Computed values

Calculations on interstitial O2 in a-InGaZnO4 (cooling rate 3 K/ps) (void-adjacent site where it sits as triplet O2 in charge state 0, neither O bonded to a metal) with r2SCAN (remark: a learned potential made the glass; not checked against measurements, and a related check on crystals missed; one site in one model) yield a transition level below conduction band (0/-2) of 0.40 eV, a transition level below conduction band (0/-1) of 0.27 eV and a transition level below conduction band (-1/-2) of 0.52 eV.